{"formula": "bare Mo(110)", "case": "surface Mo atom (bonded to 10 Mo, and to Cl and Al of the adsorbate; 0.1 Å above the adsorbate-free surface's top heavy atom) beside reacted AlMe2Cl (split into C2H6Al (on Mo) and Cl (on Mo)), coverage 0.89 per nm²", "xc": "r2SCAN ΔSCF on r2SCAN+rVV10 geometries", "remark": "its lab check passed, but had no case like this; other products may be lower", "EB(Mo 3d5/2) (EF = 0, calibrated to one experimental line) [eV]": 227.78, "molybdenum 3d5/2 core-electron binding energy shift (ΔCEBE) from the same level in the substrate [eV]": -0.12, "initial-state contribution to the Mo 3d5/2 core-level shift relative to the substrate peak [eV]": -0.02, "relaxation contribution to the Mo 3d5/2 chemical shift with respect to the substrate peak [eV]": -0.10}
{"formula": "O/TiN(111) (1 ML in bulk-continuation N sites, 1/3 of the O present as OH)", "case": "Mo atom (bonded to H and 5 Cl, and to Ti of the surface) of intact adsorbed MoCl5, θ = 1.08 nm⁻²", "xc": "PBEsol ΔSCF on r2SCAN+rVV10 geometries", "remark": "its lab check passed, but had no case like this; an idealized termination; may be in another magnetic state; its calibration, in a metal, may not carry over; a bond of the surface opens; less sure for a transition metal in a compound", "EB(Mo 3d5/2) (EF = 0, calibrated to one experimental line) [eV]": 228.16}